Task: estimate the r²SCAN result for YAu5 in P-62m, #189.
Answer: wavelength (dip in reflectance) 440 nm and reflectance (dip in reflectance) 37 %

Task: estimate the r²SCAN+rVV10 result for La2Tc2Cl in P63/mmc, #194.
Answer: wavelength (dip in reflectance) 480 nm and reflectance (dip in reflectance) 38 %

Q: What does r²SCAN give for SmNiSb2 in P4/nmm, #129?
A: The wavelength (dip in reflectance) is 560 nm and the reflectance (dip in reflectance) is 41 %.

Q: What does r²SCAN give for HfRhIrAl in I-4m2, #119?
A: The wavelength (dip in reflectance) is 410 nm and the reflectance (dip in reflectance) is 39 %.

Q: What does r²SCAN give for Cu3ZrSe4 in Amm2, #38?
A: The wavelength (dip in reflectance) is 390 nm and the reflectance (dip in reflectance) is 25 %.

Task: estimate the r²SCAN result for Sc4NbRh5 in P4/mmm.
Answer: wavelength (dip in reflectance) 430 nm and reflectance (dip in reflectance) 34 %

Task: estimate the r²SCAN result for Ca5CuZn4 in P4/mmm, #123.
Answer: wavelength (dip in reflectance) 600 nm and reflectance (dip in reflectance) 44 %

Q: What does r²SCAN give for La4CNCl2 in P2/m, #10?
A: The wavelength (dip in reflectance) is 510 nm and the reflectance (dip in reflectance) is 17 %.

Task: estimate the r²SCAN result for CaPt4Si12 in Im-3, #204.
Answer: wavelength (dip in reflectance) 570 nm and reflectance (dip in reflectance) 40 %

Task: estimate the r²SCAN result for BaAg3Si2 in C2/m.
Answer: wavelength (dip in reflectance) 410 nm and reflectance (dip in reflectance) 39 %

Q: What does r²SCAN give for Yb2Pt in Pnma, #62?
A: The wavelength (dip in reflectance) is 740 nm and the reflectance (dip in reflectance) is 54 %.

Q: What does r²SCAN give for LaMgCu in P-62m, #189?
A: The wavelength (dip in reflectance) is 410 nm and the reflectance (dip in reflectance) is 46 %.